{"formula": "unpassivated, adsorbate-free Si(001) surface, 2×1", "case": "reaction SiH2Cl2(g) → SiHCl2* + H* (dissociative adsorption) at the two atoms of one dimer (bare Si and bare Si), surface supercell of 2.36 nm²", "xc": "rev-vdW-DF2//r2SCAN+rVV10", "remark": "not checked against measurements", "adsorption energy before reaction (negative if bound) [eV]": -0.37, "reaction energy from separated reactants to product [eV]": -2.18}
{"formula": "junction of two fcc Ir(111) electrodes with 15.6 O atoms per nm² between them", "case": "bottom-up stacking order, aligned close-packed rows, the two electrodes twinned with respect to each other", "xc": "LAK + Landauer transport", "remark": "the same calculation in r2SCAN missed its lab check on sharp joins of pure metals; an idealized interface; a lower structure may exist", "specific resistance [fΩ m²]": 0.881, "average electron reflection coefficient [%]": 62.1, "Landauer conductance divided by cross-sectional area [×10¹⁵ S/m²]": 0.7052}
{"formula": "HfO2 (polar orthorhombic Pca2₁) doped with Ba on 3.12% of the cation sublattice and charge-balanced by vacancies on 1.56% of O sites", "case": "(111) film, -2% biaxial strain, Hf31BaO63 SQS cell, homogeneous polarization switching via the tetragonal phase", "xc": "r2SCAN+rVV10", "remark": "not checked against measurements; the tetragonal structure is no minimum here, so the path may pass by others", "energy barrier for polarization reversal [meV per formula unit]": 85.7, "ΔE(reversed − initial), same dopant site occupancy [meV per formula unit]": 75.2, "P_s along c (ΔP/2) [μC/cm2]": 52.5, "projection of the spontaneous electric polarisation onto the film normal [μC/cm2]": 31.3}
{"formula": "gas-phase dissociation GeH2MeCl⁺ → GeHMeCl + H⁺", "xc": "ωB97M-V//ωB97X-D3(BJ)", "remark": "not checked against measurements", "dissociation energy D_0 [eV]": 6.74}
{"formula": "amorphous TiO2 surface with an OH density of 4.1 nm⁻²", "case": "pyridine adsorbed, supercell area of 1.46 nm²", "xc": "transition-state theory on optB88-vdW//r2SCAN+rVV10", "remark": "not checked against measurements; one patch of a glass that a learned potential made", "Arrhenius desorption activation energy of the intact molecule at 250 °C [eV]": 1.26, "log10 of the molecular desorption rate constant in s⁻¹ at 150 °C": 2.0, "log10 of the molecular desorption rate constant in s⁻¹ at 250 °C": 4.9, "log10 of the molecular desorption rate constant in s⁻¹ at 350 °C": 6.9, "log10 of the molecular desorption rate constant in s⁻¹ at 450 °C": 8.2}
{"formula": "Ce-doped tetragonal Hf0.5Zr0.5O2 (P42/nmc) with 6.25% of the cation sites substituted", "case": "in-plane lattice fixed to the polar phase's (001) plane at -2% biaxial strain, most stable orientation of this phase, one Hf15Zr15Ce2O64 special quasirandom structure", "xc": "PBEsol", "remark": "not checked against measurements", "calculated band gap E_g (counting any defect levels) [eV]": 2.5}
{"formula": "monoclinic hafnium oxide", "case": "Ag at the Hf position (Ag_Hf)", "xc": "r2SCAN", "remark": "the spin is unsure", "number of singly occupied orbitals in the +1 charge state": 0.0, "number of singly occupied orbitals in the 0 charge state": 1, "number of singly occupied orbitals in the -1 charge state": 0.0, "number of singly occupied orbitals in the -2 charge state": 1, "number of singly occupied orbitals in the -3 charge state": 0.0, "μ_Ag in the PAW sphere at defect charge state q = 0 [μ_B]": 0.31}
{"formula": "the aqueous cleavage of the Si-O bond of Si(OSiH3)F2-OSiH3 (a cluster model of SiO2) by water (helped by ethylenediamine)", "case": "3 further explicit waters, etchant at 1 mol/L, associative path", "xc": "ωB97M-V/SMD//B3LYP-D4", "remark": "this method missed its lab check", "electronic energy of the pre-reaction complex with respect to the separated reactants [kJ mol⁻¹]": -36.8, "electronic energy of the Si–O bond-forming first transition state with respect to the separated reactants [kJ mol⁻¹]": -29.8, "E_el(INT1, adduct) − E_el(separated reactants) [kJ mol⁻¹]": -47.9, "relative electronic energy of TS2 (2 H transfers, separated reactants as zero) [kJ mol⁻¹]": -35.0, "electronic energy ΔE of intermediate 2 (adduct) referenced to the free reactants [kJ mol⁻¹]": -112.2, "ΔE(TS3, H transfer) relative to isolated reactants [kJ mol⁻¹]": -88.8}
{"formula": "H3O⁺-mediated Si–N hydrolysis in the SiN_x cluster model Si(NH2)(OH)2-NH2 in aqueous acid", "case": "3 additional explicit water molecules, 1 M etchant, associative mechanism", "xc": "ωB97M-V/SMD//B3LYP-D4", "remark": "this method missed its lab check", "electronic energy change from the isolated reactants to intermediate 3 (adduct) [kJ mol⁻¹]": -160.8, "ΔE_elec of TS4 (Si–N cleavage) vs. separated reactants [kJ mol⁻¹]": -116.7, "E_el(product complex) − E_el(separated reactants) [kJ mol⁻¹]": -180.8}
{"formula": "isolated neutral H–Si diatomic system", "case": "lowest state found, E(AB) − E(A) − E(B)", "xc": "scalar-relativistic LDA", "remark": "not checked against measurements", "interaction potential at an internuclear distance of 0.05 Å [eV]": 2939.7, "interaction potential at an internuclear distance of 0.07 Å [eV]": 1894.6, "interaction potential at an internuclear distance of 0.1 Å [eV]": 1145.0, "interaction potential at an internuclear distance of 0.125 Å [eV]": 811.7, "interaction potential at an internuclear distance of 0.15 Å [eV]": 600.1, "interaction potential at an internuclear distance of 0.2 Å [eV]": 358.1}
{"formula": "isolated neutral K–Ca diatomic system", "case": "spin treatment: unrestricted, state: lowest found", "xc": "scalar-relativistic r2SCAN", "⟨S**2⟩ at r = 3 Å": 0.94, "⟨S**2⟩ at r = 3.25 Å": 0.79, "⟨S**2⟩ at r = 3.5 Å": 0.79, "⟨S**2⟩ at r = 3.75 Å": 0.79}
{"formula": "amorphous SiO2 with 4.1 OH per nm²", "case": "bis(ethylcyclopentadienyl)ruthenium adsorbed on a full inhibitor layer of butyl(dimethylamino)dimethylsilane (bound by SiMe2(nBu)(NMe2) + H* → SiC6H15* + C2H7N; 2.1 per nm²), less one molecule per cell,, 1.45 nm² cell", "xc": "transition-state theory on optB88-vdW//r2SCAN+rVV10", "remark": "not checked against measurements; one patch of a glass that a learned potential made; the slab has a lower form; with estimated vibrations", "Arrhenius desorption activation energy of the intact molecule at 250 °C [eV]": 1.28, "log10 of the molecular desorption rate constant in s⁻¹ at 150 °C": 2.9, "log10 of the molecular desorption rate constant in s⁻¹ at 250 °C": 5.9, "log10 of the molecular desorption rate constant in s⁻¹ at 350 °C": 7.8}
{"formula": "HZO", "sg": "P-1, #2", "case": "B interstitial defect (B_i), ordered compound, μ_i set to the pure elements", "xc": "rev-vdW-DF2 with HSE06 band edges", "remark": "a lower state may be missing; not checked against measurements", "formation energy ΔE_f with the Fermi level at the center of the bandgap [eV]": 0.11, "defect charge state q (E_F at midgap) [e]": 3}
{"formula": "β-Ga2O3 (C2/m) containing Zr_Ga defects at 9.5×10²⁰ cm⁻³ (2.5% of all Ga sites)", "case": "ordered array of neutral impurities, 6 nearest-neighbor O, pure host's r2SCAN lattice, spin-orbit coupling neglected", "xc": "TASK on r2SCAN geometries", "remark": "the same calculation in HSE06 missed its lab check", "calculated energy gap change of the dopant-free host with an equal number of excess electrons in a homogeneous neutralizing background [eV]": -0.034, "blue shift of the absorption edge of the undoped host at the same electron concentration in jellium [eV]": 0.953, "m*_e,opt of the undoped host at matched carrier density with jellium compensation [m0]": 0.437, "unscreened plasma frequency of the undoped host with the same number of electrons in a jellium background [eV]": 1.73}
{"formula": "gas-phase dissociation ZnCl(OMe) → Zn(OMe) + Cl", "xc": "CCSD(T)//ωB97X-D3(BJ)", "remark": "not checked against measurements", "bond dissociation energy at 0 K [eV]": 4.53}
{"formula": "fcc-Rh(111)/melt-quenched-Ta3SiN2/fcc-Rh(111) stack with a barrier of about 10 Å", "case": "lowest-energy sample out of 3 small ones, listed bottom-up, close-packed directions aligned, the two leads aligned", "xc": "PBEsol", "remark": "the same calculation in r2SCAN missed its lab check; a learned potential made the glass; the parted faces rebuild", "relaxed W_sep, weakest rigid-cut plane [J m-2]": 3.89}